Relaxed structures from a DFT study of atomic H adsorbed on Mo(321) precovered with 3.6 N(CH3)2 per nm²

They can include metastable forms and reference structures, such as a clean host or a free molecule. Learned potentials proposed many of the starting structures, and made any amorphous part.

A slab (C8H25Mo66N4), relaxed in rev-vdW-DF2 with the first 30 atoms held:
103
Lattice="9.9571 0 0 -1.9914 11.1768 0 0 0 25" pbc="T T F"
Mo 0 0 6
Mo 7.966 1.863 6
Mo 5.974 3.726 6
Mo 3.983 5.588 6
Mo 1.991 7.451 6
Mo 0 9.314 6
Mo 2.987 0.532 6.841
Mo 0.996 2.395 6.841
Mo 8.961 4.258 6.841
Mo 6.97 6.121 6.841
Mo 4.978 7.983 6.841
Mo 2.987 9.846 6.841
Mo 5.974 1.065 7.683
Mo 3.983 2.927 7.683
Mo 1.991 4.79 7.683
Mo 0 6.653 7.683
Mo 7.966 8.516 7.683
Mo 5.974 10.379 7.683
Mo 8.961 1.597 8.525
Mo 6.97 3.46 8.525
Mo 4.978 5.322 8.525
Mo 2.987 7.185 8.525
Mo 0.996 9.048 8.525
Mo -0.996 10.911 8.525
Mo 3.983 0.266 9.366
Mo 1.991 2.129 9.366
Mo 0 3.992 9.366
Mo 7.966 5.854 9.366
Mo 5.974 7.717 9.366
Mo 3.983 9.58 9.366
Mo 6.981 0.805 10.224
Mo 5.001 2.673 10.212
Mo 3 4.542 10.222
Mo 1.012 6.389 10.23
Mo -0.972 8.257 10.213
Mo 6.984 10.128 10.215
Mo 0.029 1.31 11.058
Mo 8.006 3.174 11.075
Mo 6.007 5.031 11.061
Mo 4.017 6.899 11.068
Mo 2.036 8.763 11.08
Mo 0.033 10.619 11.055
Mo 2.984 1.871 11.814
Mo 6.976 7.466 11.81
Mo 4.973 0.031 11.879
Mo 1.007 3.741 11.917
Mo -0.995 5.615 11.887
Mo 4.987 9.334 11.92
Mo 7.943 0.5 12.793
Mo 5.971 2.334 12.787
Mo 3.977 4.177 12.762
Mo 1.951 6.087 12.829
Mo -0.011 7.938 12.777
Mo 7.957 9.786 12.764
Mo 0.993 1.111 13.438
Mo 8.948 2.991 13.465
Mo 6.982 4.843 13.451
Mo 4.991 6.678 13.46
Mo 2.98 8.623 13.492
Mo 1.01 10.434 13.451
Mo 3.98 1.568 14.307
Mo 1.987 3.357 14.28
H 3.156 6.836 14.255
Mo 7.962 7.164 14.3
Mo 5.988 8.973 14.269
Mo -0.006 5.294 14.477
Mo 3.979 10.898 14.479
H 8.694 0.361 15.977
N 1.197 4.269 16.028
N -0.95 6.505 16.041
H 0.539 8.016 15.978
N 5.277 9.967 16.005
N 4.967 0.866 16.062
H 6.427 2.407 16.089
H 2.629 5.833 16.168
H -0.258 2.767 16.409
H 3.85 8.484 16.541
H 1.615 10.485 16.541
H 7.644 4.98 16.612
C -0.196 7.599 16.682
C 6.272 10.815 16.685
C 5.682 1.952 16.758
C 2.157 5.073 16.804
C 0.526 3.327 16.941
C 4.077 0.183 17.015
C 8.139 5.863 17.043
H -0.875 8.417 16.998
C 4.662 9.068 16.997
H 4.979 2.745 17.084
H 7.097 10.195 17.09
H 2.954 4.426 17.222
H 3.274 0.862 17.363
H 1.252 2.596 17.351
H 7.355 6.562 17.395
H 5.414 8.361 17.401
H 7.805 0.182 17.532
H 0.328 7.233 17.584
H 6.19 1.565 17.661
H 1.656 5.572 17.654
H 0.069 3.86 17.794
H 4.255 9.643 17.849
H 8.728 5.551 17.925
H 2.648 11.024 17.906

A slab (C8H25Mo66N4), relaxed in rev-vdW-DF2 with the first 30 atoms held:
103
Lattice="9.9571 0 0 -1.9914 11.1768 0 0 0 25" pbc="T T F"
Mo 0 0 6
Mo 7.966 1.863 6
Mo 5.974 3.726 6
Mo 3.983 5.588 6
Mo 1.991 7.451 6
Mo 0 9.314 6
Mo 2.987 0.532 6.841
Mo 0.996 2.395 6.841
Mo 8.961 4.258 6.841
Mo 6.97 6.121 6.841
Mo 4.978 7.983 6.841
Mo 2.987 9.846 6.841
Mo 5.974 1.065 7.683
Mo 3.983 2.927 7.683
Mo 1.991 4.79 7.683
Mo 0 6.653 7.683
Mo 7.966 8.516 7.683
Mo 5.974 10.379 7.683
Mo 8.961 1.597 8.525
Mo 6.97 3.46 8.525
Mo 4.978 5.322 8.525
Mo 2.987 7.185 8.525
Mo 0.996 9.048 8.525
Mo -0.996 10.911 8.525
Mo 3.983 0.266 9.366
Mo 1.991 2.129 9.366
Mo 0 3.992 9.366
Mo 7.966 5.854 9.366
Mo 5.974 7.717 9.366
Mo 3.983 9.58 9.366
Mo 6.982 0.811 10.22
Mo 4.992 2.673 10.223
Mo 3.011 4.538 10.21
Mo 1.013 6.407 10.219
Mo -0.977 8.256 10.225
Mo 6.991 10.121 10.217
Mo 0.031 1.303 11.058
Mo 7.994 3.17 11.062
Mo 6.019 5.038 11.074
Mo 4.022 6.897 11.064
Mo 2.026 8.767 11.064
Mo 0.039 10.624 11.072
Mo 0.993 3.74 11.807
Mo 4.976 9.331 11.837
Mo 4.968 0.037 11.889
Mo 2.978 1.896 11.875
Mo -0.984 5.608 11.911
Mo 6.978 7.475 11.882
Mo 7.945 0.471 12.775
Mo 5.937 2.352 12.806
Mo 3.975 4.206 12.778
Mo 1.986 6.071 12.761
Mo -0.02 7.954 12.804
Mo 7.956 9.786 12.783
Mo 1.009 1.119 13.445
Mo 8.958 2.968 13.433
Mo 3.001 8.575 13.44
Mo 6.963 4.857 13.467
Mo 5.005 6.71 13.452
Mo 1.004 10.47 13.462
Mo 1.988 3.445 14.291
Mo 0.015 5.233 14.268
Mo 5.968 9.012 14.333
Mo 3.992 10.862 14.339
Mo 3.982 1.591 14.484
Mo 7.991 7.158 14.472
H 5.033 9.988 15.64
N 5.227 0.691 16.043
H 6.655 2.26 16.032
N -0.697 6.186 16.02
H 0.719 7.768 16.047
N 7.043 8.319 16.046
H -1.462 9.866 16.009
N 2.972 2.774 16.053
H 4.443 4.305 16.067
H 7.831 4.69 16.509
H 1.807 10.377 16.549
H 1.61 1.224 16.557
H 5.707 6.759 16.583
C 6.209 1.543 16.737
C 3.682 3.874 16.734
C 0.304 7.007 16.724
C 7.789 9.402 16.714
C 2.068 2.114 17.012
H 2.981 4.681 17.027
C 8.652 5.249 16.981
C 6.202 7.63 17.039
C 2.596 10.977 17.027
H 1.139 6.376 17.087
H 7.097 10.184 17.081
H 7.02 0.923 17.164
H 1.257 2.798 17.328
H -0.554 4.519 17.344
H 5.421 8.309 17.428
H 3.342 10.285 17.463
H 5.732 2.096 17.566
H -0.144 7.505 17.603
H 8.348 9.007 17.582
H 4.17 3.507 17.656
H 4.143 0.383 17.853
H 2.618 1.81 17.922
H 8.26 5.787 17.863
H 6.812 7.287 17.894

A slab (C8H25Mo66N4), relaxed in rev-vdW-DF2 with the first 30 atoms held:
103
Lattice="9.9571 0 0 -1.9914 11.1768 0 0 0 25" pbc="T T F"
Mo 0 0 6
Mo 7.966 1.863 6
Mo 5.974 3.726 6
Mo 3.983 5.588 6
Mo 1.991 7.451 6
Mo 0 9.314 6
Mo 2.987 0.532 6.841
Mo 0.996 2.395 6.841
Mo 8.961 4.258 6.841
Mo 6.97 6.121 6.841
Mo 4.978 7.983 6.841
Mo 2.987 9.846 6.841
Mo 5.974 1.065 7.683
Mo 3.983 2.927 7.683
Mo 1.991 4.79 7.683
Mo 0 6.653 7.683
Mo 7.966 8.516 7.683
Mo 5.974 10.379 7.683
Mo 8.961 1.597 8.525
Mo 6.97 3.46 8.525
Mo 4.978 5.322 8.525
Mo 2.987 7.185 8.525
Mo 0.996 9.048 8.525
Mo -0.996 10.911 8.525
Mo 3.983 0.266 9.366
Mo 1.991 2.129 9.366
Mo 0 3.992 9.366
Mo 7.966 5.854 9.366
Mo 5.974 7.717 9.366
Mo 3.983 9.58 9.366
Mo 6.982 0.815 10.215
Mo 4.991 2.669 10.226
Mo 3.007 4.535 10.215
Mo 1.013 6.399 10.225
Mo -0.981 8.253 10.23
Mo 6.993 10.123 10.209
Mo 0.032 1.305 11.054
Mo 7.995 3.174 11.061
Mo 6.016 5.037 11.074
Mo 4.018 6.893 11.061
Mo 2.025 8.764 11.069
Mo 0.043 10.624 11.074
Mo 0.997 3.732 11.816
Mo 4.977 9.328 11.82
Mo 4.986 0.025 11.911
Mo 2.982 1.884 11.883
Mo -0.984 5.607 11.915
Mo 6.971 7.481 11.88
Mo 7.96 0.476 12.757
Mo 5.956 2.358 12.799
Mo 3.975 4.176 12.784
Mo 1.973 6.063 12.789
Mo -0.026 7.961 12.793
Mo 7.958 9.793 12.786
Mo 1.008 1.128 13.448
Mo 8.962 2.971 13.441
Mo 6.953 4.861 13.471
Mo 4.999 6.674 13.46
Mo 3 8.588 13.458
Mo 0.988 10.45 13.472
Mo 1.988 3.411 14.312
Mo -0.006 5.232 14.271
H 3.146 6.815 14.261
Mo 5.988 9.042 14.296
Mo 4 10.846 14.278
Mo 3.981 1.573 14.478
Mo 7.951 7.168 14.467
H 0.736 7.785 15.948
N 5.275 0.65 16.015
H 6.671 2.249 15.991
N -0.713 6.233 16
N 2.97 2.713 16.066
H 4.41 4.272 16.085
N 6.956 8.316 16.051
H -1.523 9.838 16.096
H 5.584 6.764 16.517
H 1.878 10.323 16.546
H 1.635 1.136 16.552
H 7.802 4.774 16.553
C 6.258 1.513 16.695
C 0.3 7.074 16.664
C 3.67 3.812 16.756
C 7.679 9.389 16.758
C 2.086 2.023 17.021
C 8.621 5.354 17.003
C 6.048 7.64 16.994
C 2.677 10.923 17.007
H 7.096 0.908 17.094
H 2.957 4.597 17.081
H 1.117 6.446 17.072
H 6.984 10.188 17.086
H 5.241 8.322 17.326
H 1.269 2.689 17.359
H -0.593 4.642 17.412
H 3.437 10.23 17.418
H 5.792 2.043 17.547
H -0.145 7.634 17.508
H 4.183 3.438 17.662
H 8.177 8.99 17.662
H 8.222 5.944 17.849
H 4.246 0.317 17.854
H 2.651 1.706 17.918
H 6.596 7.308 17.896

A slab (C8H25Mo66N4), relaxed in rev-vdW-DF2 with the first 30 atoms held:
103
Lattice="9.9571 0 0 -1.9914 11.1768 0 0 0 25" pbc="T T F"
Mo 0 0 6
Mo 7.966 1.863 6
Mo 5.974 3.726 6
Mo 3.983 5.588 6
Mo 1.991 7.451 6
Mo 0 9.314 6
Mo 2.987 0.532 6.841
Mo 0.996 2.395 6.841
Mo 8.961 4.258 6.841
Mo 6.97 6.121 6.841
Mo 4.978 7.983 6.841
Mo 2.987 9.846 6.841
Mo 5.974 1.065 7.683
Mo 3.983 2.927 7.683
Mo 1.991 4.79 7.683
Mo 0 6.653 7.683
Mo 7.966 8.516 7.683
Mo 5.974 10.379 7.683
Mo 8.961 1.597 8.525
Mo 6.97 3.46 8.525
Mo 4.978 5.322 8.525
Mo 2.987 7.185 8.525
Mo 0.996 9.048 8.525
Mo -0.996 10.911 8.525
Mo 3.983 0.266 9.366
Mo 1.991 2.129 9.366
Mo 0 3.992 9.366
Mo 7.966 5.854 9.366
Mo 5.974 7.717 9.366
Mo 3.983 9.58 9.366
Mo 6.995 0.805 10.217
Mo 4.995 2.674 10.221
Mo 3.002 4.529 10.223
Mo 1.015 6.397 10.209
Mo -0.982 8.267 10.217
Mo 6.982 10.12 10.229
Mo 0.045 1.312 11.079
Mo 8.003 3.168 11.066
Mo 6.006 5.035 11.063
Mo 4.025 6.898 11.069
Mo 2.022 8.756 11.057
Mo 0.031 10.625 11.063
Mo 4.981 0.012 11.818
Mo -0.998 5.603 11.812
Mo 3.004 1.886 11.909
Mo 0.992 3.754 11.89
Mo 6.977 7.464 11.913
Mo 4.976 9.337 11.884
Mo 7.947 0.473 12.806
Mo 5.963 2.344 12.762
Mo 3.959 4.224 12.806
Mo 1.987 6.066 12.775
Mo -0.007 7.922 12.763
Mo 7.946 9.793 12.792
Mo 6.972 4.833 13.445
Mo 2.998 8.563 13.445
Mo 0.99 10.423 13.444
Mo 0.998 1.101 13.481
Mo 8.987 3.014 13.473
Mo 4.962 6.729 13.469
H 9.129 1.254 14.276
Mo 3.983 1.519 14.269
Mo 0.015 5.309 14.307
Mo 7.973 7.104 14.271
Mo 3.977 10.872 14.306
Mo 2.005 3.457 14.47
Mo 5.956 9.006 14.479
H -1.26 9.68 15.941
N 3.267 2.493 16.01
H 4.69 4.067 16.019
H 2.501 6.165 16.037
N 7.274 8.106 16.007
N 1.034 4.634 16.052
N 4.887 10.088 16.068
H 8.314 0.469 16.237
H 3.527 8.496 16.417
H 1.83 1.008 16.512
H -0.309 3.075 16.579
H 5.859 6.626 16.578
C 4.259 3.329 16.709
C 1.763 5.726 16.724
C 8.27 8.971 16.665
C 5.56 11.143 16.847
C 2.639 1.585 16.985
C 0.159 3.963 17.029
H 1.069 6.527 17.048
C 6.674 7.22 17.018
C 3.968 9.35 16.953
H 5.083 2.702 17.105
H -0.86 8.362 17.08
H 6.825 0.729 17.193
H 3.144 10.003 17.301
H 3.383 0.868 17.386
H -0.646 4.642 17.371
H 7.432 6.52 17.423
H 7.814 9.533 17.502
H 3.796 3.854 17.566
H 2.281 5.349 17.625
H 6.041 10.714 17.745
H 2.225 2.15 17.84
H 4.5 8.975 17.847
H 0.735 3.654 17.921
H 6.275 7.805 17.868
